Calculations on tetragonal OsRbCsO4 (space group I-4, No. 82) with HISS+SOC yield a bulk modulus B0 of 15 GPa.

With DFT-PBEsol, we obtain for SnPb3O8 (space group Pm) a bulk modulus B0 of 108 GPa.

With DFT-PBEsol, we obtain for hexagonal CuNiLaSi (space group P-6m2, No. 187) a bulk modulus B0 of 103 GPa.

Calculations on triclinic Zn5AlV4 (space group P1, No. 1) with DFT-r2SCAN yield a bulk modulus B0 of 137 GPa.

Calculations on rhombohedral W2BaK2O8 (space group R-3m, No. 166) with CHGNet 0.3.0 (machine-learned potential) yield a bulk modulus B0 of 21 GPa.

Calculations on Rh2AuZn3 (space group Cmmm) with SevenNet-l3i5 (machine-learned potential) yield a bulk modulus B0 of 153 GPa.

With DFT-PBEsol, we obtain for cubic AuRuNb6 (space group Pm-3, No. 200) a bulk modulus B0 of 214 GPa.

With DFT-r2SCAN, we obtain for tetragonal silver(I,III) oxide (space group P42/mmc, No. 131) a bulk modulus B0 of 119 GPa.